RPBE//rev-vdW-DF2 predicts that the reaction CHCHC(O)CHCHC* → CCHCHC(O)CHC* + H* on Mo(110) (remark: not checked against measurements) has a reaction energy for separately adsorbed reactants and products of -0.19 eV.
RPBE//rev-vdW-DF2 predicts that the Ru(CH$_{3}$)Cl(CO)$_{3}$* + H* → RuCl(CO)$_{3}$* + CH$_{4}$* step on the (0001) surface of Ru (remark: this method puts whole depositions too far uphill) has a reaction energy for separately adsorbed reactants and products of -0.64 eV.
rev-vdW-DF2 on r2SCAN+rVV10 geometries gives the reaction Si-O + HBr → Si-Br + H-O of one molecule with one Si-O bond in amorphous SiO2 (at one 1.61 Å bond picked as typical, with the attacked Si bonded to 4 O, and the leaving O to 2 Si at an angle of 158° to the bond) (remark: the same calculation in r2SCAN+rVV10 missed its lab check on reaction energies; a learned potential made the glass) a reaction energy ΔE referenced to the isolated molecule and the bare glass, negative if favorable of 1.21 eV.
optB88-vdW//rev-vdW-DF2 gives the HCO(a) → CH(a) + O(a) step on the C49-TiSi$_{2}$(021) slab terminated by Si (bulk cell with a < c < b) (remark: not checked against measurements) a reaction energy for separately adsorbed reactants and products of -1.96 eV.